Ru$_{3}$RhCo$_{2}$Al$_{6}$ (Cm), (001) plane strained biaxially by -2.4% by PBE → average volume per atom 12 Å³/atom